LAK on r2SCAN geometries predicts that a Ga atom (bonded to 4 O; 2.71 Å from the defect) at interstitial H (charge -1; as a hydroxyl; nearest metals Ga at 2.5 Å, Ga at 2.7 Å, In at 2.7 Å, Ga at 3.3 Å and Zn at 3.3 Å) in a-InGaZnO4 (low density, 5.24 g/cc) (remark: such values missed their lab check; a learned potential made the glass; metals trap two of the electrons, and in HSE06 such forms are almost never as stable as charge +1; includes a lasting rearrangement of the glass) has a C_Q(⁷¹Ga) of 6.9 MHz.